TiN(111) where the next N layer is entirely NH, reaction N-TiI3* + NH3 → N-TiI2(NH2)* + HI (co-reactant's ligand exchange; following N-H* + TiI4 → N-TiI3* + HI; the grafted Ti is bonded to one N and two NH of the surface), 0.93 nm² cell; r2SCAN+rVV10 (remark: not checked against measurements; the reference surface isn't in its lowest form); E_ads before reaction (negative = bound): -0.76 eV; energy of the separated products relative to the separated reactants: 1.26 eV; reaction energy for the lowest-energy site found, between separated reactants and separated products: 0.88 eV; ΔE_rxn from the separated reactants to the adsorbed products, prior to desorption: 0.96 eV; desorption energy of the gaseous product: 0.30 eV
hydroxylated anatase TiO2(001), with 4.7 terminal OH per nm², reaction OH* + phenol → OPh* + H2O (surface group's replacement), 1.28 nm² cell; rev-vdW-DF2//r2SCAN+rVV10 (remark: not checked against measurements); E_ads before reaction (negative = bound): -0.81 eV; energy of the separated products relative to the separated reactants: -0.19 eV; ΔE_rxn from the separated reactants to the adsorbed products, prior to desorption: -0.39 eV; desorption energy of the gaseous product: 0.19 eV